First-principles data

Zr2HfNbSe8 (zirconium hafnium niobium selenide) [#12], +2% biaxial strain parallel to (100) / hybrid DFT (HSE06) / mean density of states in a window of roughly ±0.4 eV centred on EF: 0.307 states/eV per atom